Crystal & Space group & System & Method & Remark & Result \\
\hline
GaAl2AsSb2 & I-4m2 & - & r2SCAN & - & harmonic mean of the directional hole effective masses 0.163 m₀ \\
Sc₄GeSe₃ & I4/mmm & neutral germanium monovacancy, 32-atom cell & r2SCAN & - & average nearest-neighbor outward relaxation at the defect site 0.114 angstrom; maximum host-atom displacement Δr_max 0.163 angstrom \\
PdAg(11-20) & P-6m2 & 7.0 Å film & HSE06 & - & workfunction 4.24 eV \\
La3HfSb5 & P63/mcm & neutral La vacancy, 36-atom cell & PBEsol & - & DOS within ~0.4 eV of EF 0.427 states/eV per atom \\
In₆TeS₃Se₂ & P3m1 & phosphorus substitutional on sulfur (site 2 of 3), 1 in 9 & r2SCAN+rVV10 & - & calculated widest DOS gap near the Fermi level EF 0.578 eV; calculated E_gap (HOMO-LUMO) 0.000 eV \\
Ag₃CuIn₃(10-10) & P6₃/mmc & 14.4 Å film & r2SCAN & - & DOS within ~0.2 eV of EF 0.349 states/eV per atom \\
Pd2NiTe4 & C2/m & (110) surface, 7.6 Å film & MS0 & doubtful: it includes the strain energy of another functional's geometry & surface energy per unit area 0.40 J/m^2 \\
Bi₂VSbO₈ & I-4 & - & HSEsol+SOC & doubtful: the cell and its end members may not have kept one structure & BiVO₄–BiSbO₄ mixing energy (I41/a endmembers as reference) 13.43 meV/atom \\